1. Ta3W2Mo [P4/mmm]: DFT (PBEsol) elastic constant C33 386.3 GPa, elastic constant C44 68.36 GPa, Drude plasma energy (mean over directions) 7.901 eV, Drude plasma energy (in the basal plane) 8.100 eV, Drude plasma energy (along c) 7.487 eV, resistivity times mean free path, ρλ (mean over directions) 6.798 10⁻¹⁶ Ω m²